Formula, Space group, System, Theory, Remark, VBM depth below vacuum [eV], observed
LiSnBr₃, Cmc2₁, "isolated sheet, 2 layers", HSE12, -, 7.03, -
CdHgTe2, P3m1, "(11-20) surface, 4.6 Å film", r2SCAN+rVV10, -, 5.56, -
SrSeO3, Pnma, "(100) surface, 6.2 Å film", DFT-r2SCAN, -, 5.83, -
Rb₂Co₂NiS₄, Fmmm, "(110) surface, 4.9 Å film", r2SCAN+rVV10, -, 2.81, -
NaGeSb, P6₃mc, "(101̄0) surface, 7.0 Å film", MS-PBEl, -, 3.72, -
RbMgCrBr6, P312, "(11-20) surface, 6.6 Å film", DFT-r2SCAN, -, 7.06, -
AgCd₂GaS₄, I4̄2m, "(100) surface, 8.6 Å film", DFT-r2SCAN, -, 6.44, -
InSe₂, -, isolated sheet, HSEsol, -, 6.13, -
SnPtS₃Se, Cm, "isolated sheet, 1 layer", r2SCAN-L, doubtful, 6.28, -
Sc₂InN₃, Cmcm, "(001) surface, 6.8 Å film", DFT (LDA), -, 4.54, -
BaAg₂SiSe₂Te₂, Fmm2, "(110) surface, 3.6 Å film", DFT-HSE06, -, 5.76, -
La₂AsSb, P6₃/mmc, "(112̄0) surface, 8.8 Å film", HISS, doubtful: this k-mesh is coarse for a metal, 3.66, -
BaCa2P2, P-3m1, "(10-11) surface, 3.6 Å film", DFT-HSE06, -, 3.54, -
Zn₂CdS₃, Cmc2₁, "(110) surface, 11.7 Å film", DFT (LDA), -, 6.10, -
Al₅As₃Sb₂, R3m, "(112̄0) surface, 4.1 Å film", DFT-HSE06, -, 5.89, -
SnS (tin monosulfide), P2₁2₁2₁, "(001) surface, 19.4 Å film", DFT-HSE06, "doubtful: the cells may differ in a second way, such as a distortion that only some of them made, so their differences needn't come from the stated change", 4.55, "SnS (Pnma): ionisation energy 4.71 eV (single crystal, 300 K, XPS)"
Ag₂TlAsS₄, I222, "(010) surface, 6.8 Å film", SCAN+rVV10, -, 5.53, -
NaZnAsO₄ (sodium zinc arsenate), I4̄, "(100) surface, 7.7 Å film", DFT-r2SCAN, -, 7.39, -
HfTi2Se6, P-31m, "sheet, 1 layer", HSEsol, doubtful: this k-mesh is coarse for a metal, 5.66, -
SrCuSb, P6₃/mmc, "(112̄0) surface, 8.9 Å film", optPBE-vdW, -, 3.82, -
Sn4TeS7, P3m1, "sheet, 2 layers", SCAN+rVV10, doubtful, 6.52, -
ScSbO₄, P2₁/c, "(001) surface, 5.3 Å film", DFT-r2SCAN, -, 7.19, -
AgCd₂GaSe₄, Cm, "(010) surface, 6.3 Å film", r2SCAN+D4, -, 5.61, -
MgI2, P3m1, "sheet, 4 layers", HSE06+D3, -, 7.06, -